With transition-state theory on r2SCAN+rVV10, we obtain for the reaction Hf(NEtMe)4 → Hf(NEtMe)3* + NEtMe* (Hf(NEtMe)4 = tetrakis(ethylmethylamido)hafnium) on Ru(0001) at full monolayer H* coverage on fcc sites (1.01 nm² supercell, gas pressure 10 Pa) (remark: this method missed its lab check on sticking probabilities; a lower path may exist; another reaction may be faster; crowded by its periodic images; the product can fall back, so it assumes a further step that takes 1 s; with estimated vibrations) a log10 of the site-normalized net reaction rate in s⁻¹ at 150 °C, with competing channels neglected of -7.9, a log10 of the site-normalized net reaction rate in s⁻¹ at 250 °C, with competing channels neglected of -9.5, a log10 of the site-normalized net reaction rate in s⁻¹ at 350 °C, with competing channels neglected of -10.6 and a log10 of the site-normalized net reaction rate in s⁻¹ at 450 °C, with competing channels neglected of -11.4.
Calculations on the reaction Ru(EtCp)2 → C14H17Ru* + H* (by C-H scission; Ru(EtCp)2 = bis(ethylcyclopentadienyl)ruthenium) at a full inhibitor layer of butylphosphonic acid (bound by BuPO3H2 + OH* → PC4H10O3* + H2O; 3.4 per nm²) on a-MoO₃ with 4.1 OH/nm² (Mo native oxide model) (1.46 nm² supercell, gas pressure 10 Pa) with transition-state theory on HSE06-D3(BJ)//r2SCAN+rVV10 (remark: not checked against measurements; a structure isn't fully relaxed; from a constrained structure, not a true saddle; one patch of a glass that a learned potential made; the product can fall back, so it assumes a further step that takes 1 s; with estimated vibrations) yield a log10 of the site-normalized net reaction rate in s⁻¹ at 150 °C, with competing channels neglected of -20.2, a log10 of the site-normalized net reaction rate in s⁻¹ at 250 °C, with competing channels neglected of -17.8 and a log10 of the site-normalized net reaction rate in s⁻¹ at 350 °C, with competing channels neglected of -17.2.
Calculations on the reaction O-[C2H6ClSi]* + Hf(NMe2)4 → O-Hf(NMe2)3* + [C2H6ClSi]NMe2 (Hf(NMe2)4 = tetrakis(dimethylamido)hafnium) at a full inhibitor layer of dichlorodimethylsilane (bound by SiMe2Cl2 + H* → SiC2H6Cl* + HCl; 3.3 per nm²) on amorphous HfO2 with 6.7 OH per nm² (1.19 nm² cell, gas at 10 Pa) with transition-state theory on rev-vdW-DF2//r2SCAN+rVV10 (remark: not checked against measurements; a higher saddle may lie on the way; an unconfirmed saddle; one patch of a glass that a learned potential made; other bonds change too; the separated products may be too high; with estimated vibrations) yield a log10 of the site-normalized net reaction rate in s⁻¹ at 150 °C, with competing channels neglected of -18.5, a log10 of the site-normalized net reaction rate in s⁻¹ at 250 °C, with competing channels neglected of -15.8 and a log10 of the site-normalized net reaction rate in s⁻¹ at 350 °C, with competing channels neglected of -13.9.
Calculations on the reaction MoCl5 → MoCl4* + Cl* at a full inhibitor layer of benzoic acid (bound by PhCOOH → C7H5O2* + ½ H2; 5.6 per nm²) on bare (100) face of TiN (1.78 nm² supercell, gas pressure 10 Pa) with transition-state theory on rev-vdW-DF2//r2SCAN+rVV10 (remark: not checked against measurements; a surface atom is drawn up, over an unknown barrier; each molecule is taken to wait as the bound ion; from a constrained structure, not a true saddle; the adsorbed precursor is ionized, so this holds only at about one per cell; the final products' energy is unknown; with estimated vibrations) yield a log10 of the site-normalized net reaction rate in s⁻¹ at 250 °C, with competing channels neglected of -50.2, a log10 of the site-normalized net reaction rate in s⁻¹ at 400 °C, with competing channels neglected of -38.1 and a log10 of the site-normalized net reaction rate in s⁻¹ at 550 °C, with competing channels neglected of -31.6.
With transition-state theory on r2SCAN+rVV10, we obtain for the reaction C4H9S* + NH3 → BuSH + NH2* at a full inhibitor layer of butanethiol (bound by BuSH → C4H9S* + ½ H2; 6.1 per nm²) on clean (110) surface of tungsten (1.48 nm² supercell, gas pressure 10 Pa) (remark: this method missed its lab check on layers' densities and losses; includes a rearrangement of the surface; the loss may only thin the layer) a log10 of the site-normalized net reaction rate in s⁻¹ at 150 °C, with competing channels neglected of -13.3, a log10 of the site-normalized net reaction rate in s⁻¹ at 250 °C, with competing channels neglected of -10.1, a log10 of the site-normalized net reaction rate in s⁻¹ at 350 °C, with competing channels neglected of -8.3 and a log10 of the site-normalized net reaction rate in s⁻¹ at 450 °C, with competing channels neglected of -7.0.
With transition-state theory on r2SCAN+rVV10, we obtain for the reaction MoCl5 → MoCl4* + Cl* at a full inhibitor layer of butanethiol (bound by BuSH + OH* → C4H9S* + H2O; 5.7 per nm²) on wurtzite CoO(0001) with 5.7 bridging OH per nm² (a model of cobalt's native oxide) (1.40 nm² cell, gas at 10 Pa) (remark: not checked against measurements; a higher saddle may lie on the way; a surface atom is drawn up, over an unknown barrier; from a constrained structure, not a true saddle; its electronic state is in doubt; other bonds change too; the inhibitors move aside, over an unknown barrier; the product can fall back, so it assumes a further step that takes 1 s; the top is only an upper limit; the top may be a constrained point on the way into the layer; with estimated vibrations) a log10 of the site-normalized net reaction rate in s⁻¹ at 250 °C, with competing channels neglected of -14.2 and a log10 of the site-normalized net reaction rate in s⁻¹ at 400 °C, with competing channels neglected of -11.1.
With transition-state theory on rev-vdW-DF2//r2SCAN+rVV10, we obtain for the reaction CoCp(CO)2 → Co(C5H5)(CO)* + CO* (CoCp(CO)2 = dicarbonyl(cyclopentadienyl)cobalt) at a full inhibitor layer of acetylacetone (enol) (bound by Hacac → C5H7O2* + ½ H2; 2.7 per nm²) on bare Cu(111) (1.48 nm² cell, gas at 10 Pa) (remark: not checked against measurements; a higher saddle may lie on the way; the inhibitors move aside, over an unknown barrier; the product can fall back, so it assumes a further step that takes 1 s; with estimated vibrations) a log10 of the site-normalized net reaction rate in s⁻¹ at 150 °C, with competing channels neglected of -9.4, a log10 of the site-normalized net reaction rate in s⁻¹ at 250 °C, with competing channels neglected of -10.2 and a log10 of the site-normalized net reaction rate in s⁻¹ at 350 °C, with competing channels neglected of -10.6.
With transition-state theory on r2SCAN+rVV10, we obtain for the reaction HfCp(NMe2)3 → C11H22HfN3* + H* (by C-H scission, on the surface's metal atoms; HfCp(NMe2)3 = (cyclopentadienyl)tris(dimethylamido)hafnium) on (110)-oriented Mo with a (2×1) superstructure of O in threefold hollows (one O per two surface Mo atoms) (1.12 nm² supercell, gas pressure 10 Pa) (remark: this method missed its lab check on sticking probabilities; a lower path may exist; assumes that the H is carried off; crowded by its periodic images; other bonds change too; with estimated vibrations) a log10 of the site-normalized net reaction rate in s⁻¹ at 150 °C, with competing channels neglected of 4.1, a log10 of the site-normalized net reaction rate in s⁻¹ at 250 °C, with competing channels neglected of 4.1, a log10 of the site-normalized net reaction rate in s⁻¹ at 350 °C, with competing channels neglected of 4.0 and a log10 of the site-normalized net reaction rate in s⁻¹ at 450 °C, with competing channels neglected of 3.8.